Simulation summary

Calculations on the Si-terminated fluorite CoSi2(111) / about 5 Å of melt-quenched TaN / Si-terminated fluorite CoSi2(111) junction (lowest-energy of 3 small samples, listed bottom to top, close-packed rows parallel, both leads aligned) with DFT-r2SCAN (remark: this method missed its lab check; a learned potential made the glass; the film has reacted with the leads) yield a minimum rigid work of separation over all cuts of 3.37 J/m², a relaxed W_sep, weakest rigid-cut plane of 2.41 J/m², a rigid work of separation (between the lower CoSi2 and the TaN) of 3.37 J/m² and a rigid work of separation (between the TaN and the upper CoSi2) of 4.10 J/m².